- O6Sr2TiZr in I4/m: PBEsol+U computed bandgap 3.1 eV